Calculated properties

Hf3SnS6Se2, 2D sheet
functional: WC
remark: doubtful: it includes the strain energy of another functional's geometry
mixing enthalpy ΔH_mix with respect to Sn2S3Se and Hf2S3Se in the same 2D structure: 42.02 meV per atom